Simulation summary

At the HSE06 level, CsHgGaF6 (P312, No. 149) shows a lattice constant a of 5.782 angstrom, a unit cell dimension c of 6.277 angstrom, a calculated density of 4.726 g/cm³ and an avg. NN distance r_NN of 2.080 angstrom.
According to PBEsol, UFe2Ge2 (I4/mmm, No. 139) has a lattice constant a of 3.986 angstrom, a unit cell dimension c of 9.470 angstrom, a calculated density of 10.92 g/cm³, an avg. NN distance r_NN of 2.453 angstrom, a smallest first-neighbour distance of iron of 2.297 angstrom and a distance from Fe to its farthest first-shell neighbor of 2.297 angstrom. Experiment gives it a = 4.024, c = 9.964 Å (ThCr2Si2 type).
According to r2SCAN+D3(BJ), IrSeBr (Pmmn, No. 59) has a lattice constant a of 3.703 angstrom, a b-axis lattice constant of 4.873 angstrom, a unit cell dimension c of 7.733 angstrom, a calculated density of 8.356 g/cm³, an avg. NN distance r_NN of 2.480 angstrom and a smallest first-neighbour distance of selenium of 2.446 angstrom.
At the r2SCAN level, TiRhPtCu (Pmmm, No. 47) (at 3 GPa) shows a lattice constant a of 3.512 angstrom, a b-axis lattice constant of 3.859 angstrom, a unit cell dimension c of 4.020 angstrom, a calculated density of 12.48 g/cm³, an avg. NN distance r_NN of 2.609 angstrom and a smallest first-neighbour distance of titanium of 2.609 angstrom.